Formula & Symmetry & Method & Bulk modulus [GPa] \\
\hline
Y3Ge3Si2 & P-62m & DFT-r2SCAN & 80 \\
Cd$_{2}$Zn$_{2}$Te$_{3}$Se & C2, no. 5 & r2SCAN+rVV10 & 50 \\
Cs$_{3}$KS$_{4}$ & Immm, no. 71 & r2SCAN+rVV10 & 19 \\
hexagonal perovskite barium nickel trioxide & - & r2SCAN+U & 99 \\
V$_{5}$ZnGa$_{4}$ & P4/mmm, no. 123 & DFT-r2SCAN & 120 \\
Rb3BP2 & C2/c & DFT-r2SCAN & 18 \\
L12 Mn$_{3}$Sb & - & DFT-r2SCAN & 71 \\
BaGeWO6 & P312 & DFT-r2SCAN & 104 \\
Li$_{3}$Mn$_{2}$Cl$_{8}$ & P2/c, no. 13 & r2SCAN+U+rVV10 & 22 \\
wurtzite-stannite Cu2ZnGeS4 & Pmn21 & r2SCAN+rVV10 & 86 \\
orthorhombic Cu$_{8}$SiS$_{6}$ & - & DFT-r2SCAN & 80 \\
Nd$_{2}$Co$_{2}$Al & Immm, no. 71 & DFT-PBEsol & 91 \\